Calculations on rhombohedral Ta5GeC4 in R3m with r2SCAN yield a ρ_calc of 13.86 g cm⁻³, an energy above the convex hull of competing phases of 40 meV per atom, a cohesive energy per atom of 8.02 eV per atom and a total density of states (TDOS) at E_F of 0.32 per eV per atom.
With r2SCAN+rVV10, we obtain for BaPdSi2O6 in I4/mmm a ρ_calc of 4.67 g cm⁻³, an energy above the convex hull of competing phases of 21 meV per atom and a cohesive energy per atom of 6.01 eV per atom.
With PBE, we obtain for tetragonal NaHF2 in I4/m (spin-paired calculation) a ρ_calc of 1.42 g cm⁻³ and a cohesive energy per atom of 3.63 eV per atom. Experimentally, NaHF2 (R-3m) has a density of 2.14 g/cm³.
Calculations on cubic NaAu2 in Fd-3m with r2SCAN yield a ρ_calc of 11.46 g cm⁻³, a cohesive energy per atom of 3.03 eV per atom and a total density of states (TDOS) at E_F of 0.25 per eV per atom.
Calculations on hexagonal BaAuSb in P63/mmc with HSE06 yield a ρ_calc of 8.10 g cm⁻³ and an energy above the convex hull of competing phases of -130 meV per atom.
With r2SCAN+rVV10, we obtain for tetragonal Ni4Be2BiTe in P4/nmm a ρ_calc of 8.29 g cm⁻³, an energy above the convex hull of competing phases of 70 meV per atom, a cohesive energy per atom of 4.28 eV per atom and a total density of states (TDOS) at E_F of 0.49 per eV per atom.
Calculations on SrRu3Ir3As4 in P-6m2 with PBE yield a ρ_calc of 11.86 g cm⁻³, an energy above the convex hull of competing phases of 102 meV per atom, a cohesive energy per atom of 5.41 eV per atom and a total density of states (TDOS) at E_F of 0.36 per eV per atom.
With PBE, we obtain for cubic CaHfIr2 in Fm-3m a ρ_calc of 13.73 g cm⁻³, an energy above the convex hull of competing phases of 110 meV per atom, a cohesive energy per atom of 6.31 eV per atom and a total density of states (TDOS) at E_F of 0.33 per eV per atom.
With r2SCAN, we obtain for cubic Na3PtSb in P213 a ρ_calc of 5.82 g cm⁻³, an energy above the convex hull of competing phases of 178 meV per atom, a cohesive energy per atom of 2.66 eV per atom and a total density of states (TDOS) at E_F of 0.19 per eV per atom.
Calculations on rhombohedral KCl3 in R-3m with r2SCAN yield a ρ_calc of 2.22 g cm⁻³ and a cohesive energy per atom of 2.34 eV per atom.
With r2SCAN, we obtain for full-Heusler Rh2MnSb in Fm-3m a ρ_calc of 10.25 g cm⁻³, a cohesive energy per atom of 4.63 eV per atom and a total density of states (TDOS) at E_F of 0.61 per eV per atom.
With r2SCAN, we obtain for Mn3Os in I4mm a ρ_calc of 10.56 g cm⁻³, a cohesive energy per atom of 4.53 eV per atom and a total density of states (TDOS) at E_F of 0.32 per eV per atom.
Calculations on triclinic Ag3Au5S4 in P-1 with r2SCAN+rVV10 yield a ρ_calc of 8.99 g cm⁻³ and a cohesive energy per atom of 3.47 eV per atom.
With r2SCAN, we obtain for cubic SrNbF6 in Fm-3m a ρ_calc of 2.87 g cm⁻³, an energy above the convex hull of competing phases of 65 meV per atom and a cohesive energy per atom of 5.30 eV per atom.
With r2SCAN+U, we obtain for rhombohedral Ba2Fe4Cr2O11 in R-3c a ρ_calc of 4.82 g cm⁻³ and an energy above the convex hull of competing phases of 7 meV per atom.
With r2SCAN, we obtain for hexagonal SrCaGa4 in P-6m2 a ρ_calc of 4.94 g cm⁻³, an energy above the convex hull of competing phases of 31 meV per atom, a cohesive energy per atom of 3.11 eV per atom and a total density of states (TDOS) at E_F of 0.22 per eV per atom.
With r2SCAN+rVV10, we obtain for monoclinic As2O3 in P21 a ρ_calc of 3.73 g cm⁻³ and a cohesive energy per atom of 4.19 eV per atom. Experiment gives As2O3 (amorphous) a density of 3.74 g/cm³ (298 K). Experiment gives As2O3 (phase not stated) a cohesive energy of 4.16 eV per atom (heats of formation).
Calculations on tetragonal Ag(BF4)F in P4/n with PBE yield a ρ_calc of 3.67 g cm⁻³, an energy above the convex hull of competing phases of -22 meV per atom and a cohesive energy per atom of 4.20 eV per atom.
With r2SCAN, we obtain for orthorhombic perovskite SrZrO3 in Pnma a ρ_calc of 5.42 g cm⁻³, an energy above the convex hull of competing phases of -38 meV per atom and a cohesive energy per atom of 6.79 eV per atom. As measured, it has a density of 5.48 g/cm³.
With r2SCAN+U, we obtain for monoclinic Sr4Fe2O7 in C2/m a ρ_calc of 5.12 g cm⁻³ and an energy above the convex hull of competing phases of 26 meV per atom.
With r2SCAN, we obtain for hexagonal KNaS in P-62m a ρ_calc of 2.08 g cm⁻³, an energy above the convex hull of competing phases of 37 meV per atom and a cohesive energy per atom of 2.89 eV per atom.
With r2SCAN, we obtain for tetragonal MgZr in P4/nmm a ρ_calc of 4.17 g cm⁻³, an energy above the convex hull of competing phases of -22 meV per atom, a cohesive energy per atom of 3.72 eV per atom and a total density of states (TDOS) at E_F of 0.59 per eV per atom.
Calculations on Hg6Si2O7 in C2/m with r2SCAN yield a ρ_calc of 8.90 g cm⁻³, an energy above the convex hull of competing phases of -37 meV per atom and a cohesive energy per atom of 3.54 eV per atom. Experiment gives Hg6Si2O7 (C2/m) a density of 9.4 g/cm³ (edgarbaileyite, directly measured).
With r2SCAN+U, we obtain for tetragonal CrZrF6 in I4/mmm a ρ_calc of 3.06 g cm⁻³ and an energy above the convex hull of competing phases of 37 meV per atom.